Calculated properties

* F-covered Rh(111) at a coverage of 5.4 F atoms/nm², starting from the clean surface, lateral cell area of 0.75 nm²: r2SCAN+rVV10 (remark: from a provisional projection; r2SCAN+rVV10's magnetism here may be an artefact) average ICOHP(F–Rh) (added F at fcc site, bound to 3 Rh) -1.33 eV, bond order (ICOBI) averaged over the bonds from added F in a face-centred cubic (fcc) hollow to its 3 Rh neighbours 0.16